HISS run on N dangling bond (backed by two Si) with S in place of the N near the interface of nitrided SiO2 on Si(110), depth in Si = 0.2 Å, relative to interface 2 (remark: one site in one model; the defect moves or rebonds away from this site; not checked against measurements) finished: passivation reaction energy (negative if exothermic) exchanging atoms with orthorhombic S8 and N2 molecules (Fermi level at mid-gap of Si) = 0.08 eV